Calculated properties

Formula & Symmetry & System & Theory & Ionization potential (IP) [eV] \\
\hline
C$_6$H$_8$ClCuN$_2$ & C2/c & (20$\bar{1}$) surface plane, terminated by a half-occupied layer of H over NH, C, C, C, H, CuC, 2 H, HCl, CH, C, N, N, C, CH, HCl, 2 H, CuC, H, C, C, C, NH, 4 H and NH, from the bulk band edges & r2SCAN+rVV10 & 5.11 \\
CaCu2O4 & Pmna & (001) surface, ending in half a plane of O over Cu, from the bulk band edges & r²SCAN & 7.21 \\
α-YSF & P4/nmm & (100) surface, ending in YSF over YSF, from the bulk band edges & r²SCAN & 5.81 \\
RbAg$_3$Te$_2$ & C2/m & (010) surface plane, terminated by RbAg$_3$Te$_2$ over RbAg$_3$Te$_2$, from the bulk band edges & r2SCAN+rVV10 & 4.34 \\
InGaBr$_4$ & P2/c & (010) surface plane, terminated by In over 2 Br and 4 Br, from the bulk band edges & r2SCAN+rVV10 & 5.87 \\
Ag$_2$SiTe$_3$ & Cc & (11$\bar{1}$) surface plane, terminated by Ag over Ag and Te, from the bulk band edges & r2SCAN+rVV10 & 5.21 \\
ZnAl2Se3S & P1 & (001) surface, ending in half a plane of Al over Se, from the bulk band edges & HSE & 8.01 \\
CdC10N2H8I2 & Cmmm & (061) surface, ending in 2 H (out of CdC2N2H4) over 2 H, half a plane of C8I2, CdC2N2H2 (out of CdC2N2H4) and 2 H, from the bulk band edges & HSE & 5.65 \\